According to DFT (LDA), CuIn₂ [Fm-3m] (-0.8% axial strain in the [001] direction) has a density of states within about 0.2 eV of the Fermi energy of 0.324 states/eV per atom, an average vF of 12.97 10⁵ m/s, a strain energy of 0.493 meV/atom and a uniaxial stress σ (positive in tension) of -0.997 GPa.

According to DFT (PBE), Ag2PdSn [Pm] (+2% biaxial strain in the (001) plane, other dimensions held) has a density of states within about 0.2 eV of the Fermi energy of 0.414 states/eV per atom, a strain energy of 8.942 meV/atom and an average of the two in-plane principal stresses (tension taken as positive) of 3.716 GPa.

At the DFT (PBE) level, B2 FeTi shows a density of states within about 0.2 eV of the Fermi energy of 0.302 states/eV per atom, an average vF of 4.458 10⁵ m/s, a direction-averaged Drude plasma frequency of 3.636 eV and an orientation-averaged ρλ product of 20.50 10⁻¹⁶ Ω m².

According to DFT (PBE), InGaAsSb [C2/m] has a density of states within about 0.2 eV of the Fermi energy of 0.375 states/eV per atom.

At the DFT (r2SCAN) level, ordered Zr₀.₅Ti₀.₅Si [Pmn2₁] (-3% axial strain in the [010] direction) (remark: doubtful: the average over energy may be far from the value at the Fermi level itself, and can even change the other way) shows a density of states within about 0.2 eV of the Fermi energy of 0.264 states/eV per atom.

At the DFT (PBE) level, MnTiSr₂S₆ [Fm-3m] shows a density of states within about 0.2 eV of the Fermi energy of 0.359 states/eV per atom, a spin polarization near the Fermi level of -11.51 % and a max. atomic spin moment ms of 2.589 μ_B.

At the DFT (PBE) level, NiCoGe₂ [P2₁] shows a density of states within about 0.2 eV of the Fermi energy of 0.506 states/eV per atom.

At the PBE+D3 level, LaAs [P6₃/mmc] (initial structure: NiAs type) (remark: doubtful) shows a density of states within about 0.2 eV of the Fermi energy of 0.149 states/eV per atom.

According to DFT (LDA), B2 AlRu has a density of states within about 0.2 eV of the Fermi energy of 0.753 states/eV per atom and an average vF of 5.819 10⁵ m/s.

At the LAK level, Ti2NbC2N [I4mm] (-4.5% uniaxial strain along [100]) shows a density of states within about 0.2 eV of the Fermi energy of 0.297 states/eV per atom.

According to DFT (PBEsol), Ni₂ZrSb [P6₃/mmc] has a density of states within about 0.2 eV of the Fermi energy of 0.740 states/eV per atom.

According to DFT (PBE), YGaN₂ [P4/mmm] (remark: doubtful: the average over energy may be far from the value at the Fermi level itself, and can even change the other way) has a density of states within about 0.2 eV of the Fermi energy of 0.139 states/eV per atom.

At the SCAN level, SnTaSe₄ [P-3m1] shows a density of states within about 0.2 eV of the Fermi energy of 0.327 states/eV per atom.

According to DFT (PBEsol), GaCo₂Fe [Cmmm] (+3% isotropic strain within the (001) plane) has a density of states within about 0.2 eV of the Fermi energy of 0.391 states/eV per atom, a spin polarization near the Fermi level of 17.69 %, a max. atomic spin moment ms of 2.754 μ_B, a strain energy of 14.10 meV/atom and an average of the two in-plane principal stresses (tension taken as positive) of 7.062 GPa.

At the DFT (r2SCAN) level, NbSSe [R3m] shows a density of states within about 0.2 eV of the Fermi energy of 0.868 states/eV per atom and an average vF of 2.337 10⁵ m/s.

At the rev-vdW-DF2 level, ordered Hf₀.₂Ti₀.₈N [I4/m] (-4.5% isotropic strain within the (100) plane) shows a density of states within about 0.2 eV of the Fermi energy of 0.402 states/eV per atom.

At the DFT (r2SCAN) level, MoGe [P213] (+2% biaxial strain in the (001) plane) shows a density of states within about 0.2 eV of the Fermi energy of 0.730 states/eV per atom.

At the DFT (PBEsol) level, Al₂W [Fm-3m] (keeping the TaAl₂ lattice) shows a density of states within about 0.2 eV of the Fermi energy of 1.208 states/eV per atom and an average vF of 3.436 10⁵ m/s.

At the DFT (PBEsol) level, AlCr₃B₄ [Pmmm] shows a density of states within about 0.2 eV of the Fermi energy of 0.479 states/eV per atom.

At the DFT (PBE) level, AlBaGe [P-6m2] shows a density of states within about 0.2 eV of the Fermi energy of 0.549 states/eV per atom and an average vF of 4.522 10⁵ m/s.

According to DFT (PBEsol), RuCoPtSi6 [P3m1] (+2.25% shear strain between [1-100] and [0001]) has a density of states within about 0.2 eV of the Fermi energy of 0.379 states/eV per atom, a strain energy of 2.681 meV/atom and a shear stress of 1.014 GPa.

According to DFT (PBEsol), WOS [Cmmm] (+1% axial strain in the [100] direction) has a density of states within about 0.2 eV of the Fermi energy of 0.333 states/eV per atom, a strain energy of 1.694 meV/atom and a uniaxial stress σ (positive in tension) of 4.119 GPa.

According to DFT (PBEsol), Li2CdPd [Fm-3m] has a density of states within about 0.2 eV of the Fermi energy of 0.318 states/eV per atom.

At the DFT (r2SCAN) level, orthorhombic PdSi (+1.5% isotropic strain within the (001) plane) shows a density of states within about 0.2 eV of the Fermi energy of 0.231 states/eV per atom.